* K2Nb4O11 [#2]: r2SCAN density 4.88 g/cm3, formation energy with respect to competing phases 31 meV atom⁻¹, cohesive energy per atom 6.25 eV atom⁻¹
* PbYbSnTe3 [#156]: r2SCAN+rVV10 modulus of rigidity 27 GPa, modulus of elasticity in tension 67 GPa
* K2Fe2O(BO3)2 [#150]: r2SCAN+U+rVV10 formation energy per atom -2.2 eV atom⁻¹
* AlO(OH) [#29]: r2SCAN net magnetization 0.0 Bohr magnetons per atom
* BaYbInF7 [P2/c]: r2SCAN (remark: the magnetic order is undecided) maximum local magnetic moment 0.29 Bohr magnetons, spontaneous magnetization 0.00 T, spin polarization ratio at the Fermi energy (absolute value) 3 %, ferromagnetic stabilization energy relative to the lowest competing magnetic order -1 meV per magnetic atom
* CsFe2P4 [I4/mmm]: PBEsol volume 18 Å3/atom
* VP2 [#12]: r2SCAN+rVV10 volume 14 Å3/atom
* Zr2Te3F2 [#2]: r2SCAN+rVV10 formation energy per atom -2.1 eV atom⁻¹